Computed values

- Zr4Ta2CN5 [P3m1]: PET-OMat-S (machine-learned potential) bulk modulus B_0 240 GPa
- Zn7S4Se3 [R3m], R3m site ordering, fraction of unlike pairs = 29%: r2SCAN meta-GGA formation energy -0.91 eV atom⁻¹
- V3HfO8 [Immm]: DFT (PBE) cell volume per atom 10.6 Å³/atom
- Pb2ScKS6 [Amm2]: DFT (PBEsol) formation energy -0.67 eV atom⁻¹
- Pb4S2SeTe [Pmm2], P = 2 GPa: PBE0@PBE calculated direct band gap 1.164 eV
- TiBr3, sheet, +1.5% uniaxial strain along a shortest lattice vector: DFT (PBEsol) a-axis length 6.315 angstrom, b-axis lattice constant 10.90 angstrom, mean distance to the closest neighbouring atom 2.529 angstrom, height difference Δz between the highest and lowest atoms 3.062 angstrom, minimum first-shell coordination distance d_min of Br 2.511 angstrom, distance from Br to its farthest first-shell neighbor 2.581 angstrom
- CrMoSb4 [P2], biaxially strained by -1% in the (010) plane: DFT (PBE) net spin moment 0.00 μ_B/atom
- rutile (titanium(IV) oxide), biaxially strained by +1.5% in the (001) plane: Buckingham (force field) E_strain 6.232 meV/atom, average in-plane normal stress (+ tensile, − compressive) 6.433 GPa